## RaFeRuO6 [P312]
r²SCAN+U results
unsigned quadrupole coupling constant (QCC) of Ru: 44.4 MHz
maximum ruthenium nuclear quadrupole resonance (NQR) frequency: 13.3 MHz
principal component of the electric field gradient at the oxygen site: -6.46 ×10²¹ V/m²
quadrupole asymmetry parameter for oxygen: 0.88
unsigned quadrupole coupling constant (QCC) of O: 4.00 MHz
maximum oxygen nuclear quadrupole resonance (NQR) frequency: 1.08 MHz

## AcUHfS6 [P-31c]
r²SCAN+rVV10 results
mean Ac Bader volume: 25.7 Å3
mean U Bader volume: 18.2 Å3
mean Hf Bader volume: 12.3 Å3
mean S Bader volume: 31.0 Å3

## Mg2InSbN4 [Pmn21]
r2SCAN results
elastic constant C11: 246 GPa
elastic constant C12: 92.9 GPa
elastic constant C13: 78.9 GPa
elastic constant C22: 217 GPa
elastic constant C23: 79.1 GPa
elastic constant C33: 219 GPa

## Sb17S27 [P1]
r²SCAN+rVV10 results
D_calc: 4.48 g cm⁻³

## C8H16HgN6S2 [C2/c]
r²SCAN+rVV10 results
mean Hg Bader volume: 23.9 Å3
mean C Bader volume: 9.4 Å3
mean N Bader volume: 17.0 Å3
mean H Bader volume: 5.9 Å3
mean S Bader volume: 29.2 Å3

## Y4ScMg [P4/mmm]
r2SCAN results
average spin moment per Sc atom including induced moments: 1.57 μ_B

## K3Hg2 [Immm]
r2SCAN results
N_5d(EF) of Hg in states/(eV·Hg atom): 0.004

## Y2IrGe6 [Cmce]
r2SCAN results
calculated band-gap energy: 0.0 eV

## Ta2CrRu [P4/mmm]
r2SCAN results
shear modulus: 112 GPa
Young's modulus (Y): 293 GPa
negative ratio of transverse to axial strain: 0.31
D_calc: 14.1 g cm⁻³
bulk modulus under hydrostatic loading: 258 GPa
universal anisotropy index A^U: 0.49

## Hf3MoB4 [Pm]
r2SCAN results
intraband plasma frequency: 3.64 eV
rms electron group velocity at EF: 4.22 ×10⁵ m/s
ρλ: 17.4 ×10⁻¹⁶ Ω m²
minimum plasma frequency: 2.59 eV
ħω_p (max): 5.04 eV
ρλ product along the best axis: 9.43 ×10⁻¹⁶ Ω m²

## Sr2Au3 [Cmcm]
r2SCAN results
unscreened Drude ħω_p: 3.99 eV
minimum unscreened plasma energy over polarizations: 3.54 eV
first (lowest) plasmon energy: 7.65 eV
quasi-static Q_LSPR (−ε1/ε2) at 633 nm: 0.35
solar absorptance of an opaque sample: 47 %
visible light transmission (VLT) through a 10 nm film: 46 %

## Na2Pd(NO3)4 [P21/c]
r2SCAN results
K/μ: 2.22
longitudinal sound velocity vL: 3.77 km s⁻¹
transverse sound velocity: 2.00 km s⁻¹
average sound velocity: 2.24 km s⁻¹
Debye characteristic temperature: 283 K
minimum lattice thermal conductivity: 0.78 W/(m·K)

## claudetite I (As2O3)
r²SCAN+rVV10 results
E_form: -1.3 eV/atom
expt.: formation enthalpy -156.2 kcal/mol (claudetite, single crystal, 298 K)

## ScIrZnGa [F-43m]
r2SCAN results
CIELAB lightness L*: 73
redness (a*): -1
colour coordinate b*: -2
chroma in the CIE L*a*b* colour space: 3

## PbOs(PO4)2 [C2/m]
r2SCAN results
magnetization M: 0.0 μB per atom

## Sc6BiSb2As3 [C2/m]
r2SCAN results
elastic constant C44: 69.3 GPa
elastic constant C55: 40.1 GPa
elastic constant C66: 39.2 GPa
elastic constant C15: 14.0 GPa
elastic constant C25: -9.2 GPa
elastic constant C35: -8.1 GPa

## Sr2IrPd3As4 [P-4m2]
r2SCAN results
Ir local moment: 0.12 μ_B

## Sc4Ni2PdAg [R-3m]
r2SCAN results
quadrupole asymmetry parameter for silver: 0.00

## Au4Si [C2221]
HSE06 results
calculated band-gap energy: 0.0 eV

## KBaPdH3 [P63/mmc]
r²SCAN + SOC results
r2SCAN-calculated gap including spin-orbit effects: 1.74 eV

## Sr2Rh4ZnGe3 [P-4m2]
r2SCAN results
remark: metallic, and in good metals electrons carry most of the heat
K/μ: 2.60
longitudinal sound velocity vL: 4.77 km s⁻¹
transverse sound velocity: 2.41 km s⁻¹
average sound velocity: 2.70 km s⁻¹
Debye characteristic temperature: 303 K
minimum lattice thermal conductivity: 0.76 W/(m·K)

## Mg4MnTe4S [I-4]
HSE06 results
calculated direct gap Eg^dir: 3.22 eV
bandgap calculated with spin–orbit coupling (SOC): 3.04 eV

## Cs2NiAuO4 [Fdd2]
r²SCAN+U+rVV10 results
energy separation to the next valence band of the same spin: 0.00 eV

## Sc2ZrCoCu2Al3 [Amm2]
r2SCAN results
elastic constant C44: 46.0 GPa
elastic constant C55: 79.7 GPa
elastic constant C66: 78.1 GPa

## Zr2PtAl3 [R-3m]
r2SCAN results
electronic density of states at the Fermi level N(EF): 0.29 per eV per atom

## ordered Hf1.5Zr0.5BiP [P3m1]
r2SCAN results
DOS at the Fermi level (SOC included): 0.23 per eV per atom

## K3CeAc2O6 [C2/m]
r²SCAN+U results
V/N: 19 Å3/atom

## NbPtCu [P-6m2]
r2SCAN results
average Bader charge of Nb: 1.26 e
average Bader charge of Pt: -1.13 e
average Bader charge of Cu: -0.13 e

## FeNi2PdPt [P21/m]
r2SCAN results
principal component of the electric field gradient at the iron site: -0.90 ×10²¹ V/m²
quadrupole asymmetry parameter for iron: 0.30
principal component of the electric field gradient at the palladium site: 1.32 ×10²¹ V/m²
quadrupole asymmetry parameter for palladium: 0.68
unsigned quadrupole coupling constant (QCC) of Pd: 21.1 MHz
maximum palladium nuclear quadrupole resonance (NQR) frequency: 5.88 MHz

## LaRu2RhGa4 [R-3m]
r2SCAN results
intraband plasma frequency: 3.87 eV
rms electron group velocity at EF: 3.67 ×10⁵ m/s
ρλ: 13.6 ×10⁻¹⁶ Ω m²
minimum plasma frequency: 2.15 eV
ħω_p (max): 4.49 eV
ρλ product along the best axis: 10.5 ×10⁻¹⁶ Ω m²

## MgMn2(PO4)2F2 [P1]
r²SCAN+U results
E_hull: 74 meV atom⁻¹
D_calc: 3.40 g cm⁻³

## TlPb2LaSe4 [P2/m]
r²SCAN+rVV10 results
nearest-neighbour La–Se distance: 3.00 Å
nearest-neighbour Pb–Se distance: 3.02 Å
nearest-neighbour Tl–Se distance: 3.14 Å